Cr solute at the Σ5(210)[001] STGB in fcc Cu, solute coverage of one atom per 0.86 nm² by DFT-r2SCAN (remark: this method missed its lab check) -> E_seg at the most favorable segregation site, relative to a substitutional site in bulk Cu (negative if bound) -0.34 eV